Simulation summary

rhombohedral RbCo2SbBr8 (#148) / r2SCAN+U+rVV10 / unsigned on-site spin magnetic moment (Co, w/ SOC): 2.56 Bohr magnetons
Mg4In10Ga (I4/m) / r2SCAN / interband part of Im ε(ω) at a photon energy of 0.5 eV: 162 / interband part of Im ε(ω) at a photon energy of 0.75 eV: 110 / interband part of Im ε(ω) at a photon energy of 1 eV: 68 / interband part of Im ε(ω) at a photon energy of 1.25 eV: 42 / interband part of Im ε(ω) at a photon energy of 1.5 eV: 27 / interband part of Im ε(ω) at a photon energy of 2 eV: 15